DFT results

[r2SCAN-L] F2Hg (Fm-3m, No. 225): ΔH_f = -1.54 eV per atom; vs lab value: formation enthalpy -422.6 kJ/mol (cubic, 298 K)
[MACE-MPA-0 (a learned potential that was trained on PBE), at its own relaxed structure and not DFT's] B3Ni4 (Pnma, No. 62): ΔH_f = -0.28 eV per atom; vs lab value: formation enthalpy -179.1 kJ/mol (orthorhombic, 298 K)
[optB86b-vdW] calcite-type BGaO3: ΔH_f = -2.27 eV per atom
[PBE+D3] BiEuO9W2 (Pnma, No. 62): ΔH_f = -2.21 eV per atom